Calculated properties

1. CsLiO in Cmcm: PBE+U+D3 reciprocal of the direction-averaged inverse hole effective mass 2.548 m_e, modulus of rigidity (Hill average) 4.54 GPa, Young's modulus E in the Hill approximation 12.72 GPa, ν_VRH 0.401, longitudinal wave speed cL in a polycrystal 2.868 km/s
2. monoclinic Bi1 Br2 Cu1 I2 in P2/m, no. 10, at 6 GPa: LDA+U reciprocal of the direction-averaged inverse hole effective mass 0.354 m_e